DFT results

Mg$_{3}$Ni$_{2}$Ga [Fd-3m], Zn$_\text{Ga}$ center, 1 of 4 replaced by r2SCAN -> a 11.41 angstrom, mean dopant–neighbour distance over the 6 closest atoms 2.473 angstrom, relative change in mean atomic volume -0.075 %
Ca$_{4}$Au$_{5}$Si$_{3}$ [Cm] by r2SCAN -> a 10.54 angstrom, cell length b 4.451 angstrom, cell parameter along the c axis 10.57 angstrom
CrVO4-type PVO4 [Cmcm], Sn substituting for P, 1 in 6 by r2SCAN (remark: not the ground state) -> a 5.352 angstrom, cell length b 7.885 angstrom, cell parameter along the c axis 6.300 angstrom, mean dopant–neighbour distance over the 4 closest atoms 1.921 angstrom, relative change in mean atomic volume 2.987 %
RbKPdC$_{2}$ [P3m1], B$_\text{C}$ center (site 2 of 2), 1 of 12 replaced by r2SCAN -> a 5.286 angstrom, cell parameter along the c axis 5.292 angstrom, ⟨d$_{NN}$⟩ at the dopant site 1.405 angstrom, relative change in mean atomic volume 1.528 %
orthorhombic perovskite ZnGeO$_{3}$, Ag$_\text{Zn}$ center, 1 of 8 replaced by r2SCAN -> a 5.105 angstrom, cell length b 7.291 angstrom, cell parameter along the c axis 5.048 angstrom, mean dopant–neighbour distance over the 4 closest atoms 2.209 angstrom, relative change in mean atomic volume 1.437 %
KAsSeO6 [P312] by r2SCAN -> a 4.822 angstrom, cell parameter along the c axis 6.071 angstrom
Mo$_{4}$Co$_{3}$ [P6/mmm], vanadium-on-Mo substitution (14-fold site), doped with 6.25% vanadium by r2SCAN -> a 4.726 angstrom, cell parameter along the c axis 4.706 angstrom, mean dopant–neighbour distance over the 14 closest atoms 2.723 angstrom, relative change in mean atomic volume -0.790 %
MnFePt$_{4}$Ga$_{2}$ [P4/mmm], Os$_\text{Fe}$ center, 1 of 4 replaced by r2SCAN -> a 3.967 angstrom, cell parameter along the c axis 7.397 angstrom, mean dopant–neighbour distance over the 12 closest atoms 2.744 angstrom, relative change in mean atomic volume 0.740 %
Zr$_{3}$RhNiAuZn$_{3}$ [P3] by r2SCAN -> a 7.150 angstrom, cell parameter along the c axis 3.410 angstrom
Ti$_{4}$NiZn [P4/mmm] by r2SCAN -> a 2.981 angstrom, cell parameter along the c axis 10.30 angstrom, density 5.723 g cm⁻³, mean nearest-neighbor separation 2.681 angstrom, minimum nearest-neighbour distance 2.610 angstrom
CsSr2BiO5 [Immm] by r2SCAN -> a 4.284 angstrom, cell length b 6.473 angstrom, cell parameter along the c axis 11.53 angstrom, density 6.205 g cm⁻³, mean nearest-neighbor separation 2.313 angstrom, average distance from Bi to its 6 nearest neighbors 2.121 angstrom
AuCu$_{2}$GaS$_{4}$ [I-42m] by r2SCAN -> a 5.410 angstrom, cell parameter along the c axis 10.45 angstrom